We ran r2SCAN on Ce1 Pt3 in Pm-3m, No. 221 and found that its volume per atom is 18 A^3/atom.
When In2 Te6 Zr3 in C2/m, No. 12 is calculated with r2SCAN, the volume per atom is 32 A^3/atom.